First-principles data

When CdGe2Br6 (C2/m) is calculated with rev-vdW-DF2, the ΔH_f is -0.90 eV per atom.